When Zn₉Rh₄Ti₁₁ (Cmmm) is calculated with r2SCAN, the density of states at the Fermi level is 0.51 per eV per atom.

When Ni₂₁Ti₂B₆ (Fm3̄m) is calculated with r2SCAN, the density of states at the Fermi level is 0.68 per eV per atom.

We ran r2SCAN on Ga₃Cr₂Ti₄C₃ (C2/c) and found that its density of states at the Fermi level is 0.36 per eV per atom.

When Y10Ge3Sb3 (P-62m) is calculated with r2SCAN, the density of states at the Fermi level is 0.62 per eV per atom.

We ran r2SCAN on Rh₃NiLa₂Ge₄ (P4̄m2) and found that its density of states at the Fermi level is 0.60 per eV per atom.

We ran r2SCAN on CoBiS₂ (R3̄m) and found that its density of states at the Fermi level is 0.14 per eV per atom.

We ran r2SCAN on CoMn₃Ta₄ (Pmmm) and found that its density of states at the Fermi level is 0.29 per eV per atom.

When Ni₁₃Fe₃ (Amm2) is calculated with r2SCAN, the density of states at the Fermi level is 0.93 per eV per atom.

When RuEuTeO₆ (P3̄1c) is calculated with r2SCAN, the density of states at the Fermi level is 0.52 per eV per atom.

When InScLa₂ (P2₁/m) is calculated with r2SCAN, the density of states at the Fermi level is 0.77 per eV per atom.

When ordered RuGa₀.₇₅Al₀.₂₅ (Pmmm) is calculated with r2SCAN, the density of states at the Fermi level is 0.83 per eV per atom.

We ran r2SCAN on ScHf3Mn8 (Cm) and found that its density of states at the Fermi level is 0.64 per eV per atom.

We ran r2SCAN on TaSnS₂ (P6₃/mmc) and found that its density of states at the Fermi level is 0.25 per eV per atom.

When Ti2Ir3Al2 (R-3m) is calculated with r2SCAN, the density of states at the Fermi level is 0.40 per eV per atom.

We ran r2SCAN on Ti₃C₂Bi (P6₃/mmc) and found that its density of states at the Fermi level is 0.49 per eV per atom.

We ran r2SCAN on Ga₃Pt₁₂Nb (P4/mmm) and found that its density of states at the Fermi level is 0.48 per eV per atom.